{"formula": "4H-SiC", "sg": "P63mc", "case": "B on Si's site next to Cl on C's site, 4H polytype, charge 0, C1 symmetry", "xc": "RPBE at r2SCAN's lattice", "mean separation of the defect's boron atom from 3 neighbouring carbon atoms [angstrom]": 1.644}